Computed values

Crystal	Case	Functional	Remark	Result
Mo-doped Σ5 (310)[001] symmetric tilt grain boundary in fcc Cu	substituted for Cu, areal solute concentration 4.95 atoms/nm²	r²SCAN	the functionals differ on the solute's moment	Mo dopant magnetic moment 1.50 μ_B
oxygen ingress at the Al/Ni-terminated (110) face of NiAl	10.0 O/nm² (7/cell), weakest-bound adatom, surface → subsurface (≤ 2.15 Å deep), most stable site of each, rest on the surface	RPBE on rescaled rev-vdW-DF2 geometries	not checked against measurements; the saddle leads to a state with another adatom moved	overall energy barrier without zero-point correction 1.83 eV
a-Al2O3 with a surface OH coverage of 7.2 per nm²	full inhibitor layer of pyrrole (bound by pyrrole + OH* → C4H4N* + H2O), A = 1.11 nm², θ = 2.7 molecules nm⁻²	r2SCAN+rVV10	one patch of a glass that a learned potential made; sensitive to the site; the slab has a lower form; this layer may not form	mean N-Al bond length to the surface 1.89 angstrom; average total Bader charge of the largest chemisorbed fragment of a molecule -0.82 e; change in the surface-normal dipole moment per cell compared with the uninhibited surface, positive if its positive end is on the vacuum side -0.41 e Å
Si(111), with one H on each top Si atom	etch step (*Si)3SiH + I(g) → (*Si)3Si• + HI(g) (I• taking H), 1.15 nm² cell	RPBE//r2SCAN+rVV10	r2SCAN+rVV10 missed its lab check on barriers; semilocal DFT tends to lower or remove radicals' barriers; the saddle may be that of another motion; without the halogen atom's spin-orbit coupling	transition-state energy relative to the separated reactants 0.10 eV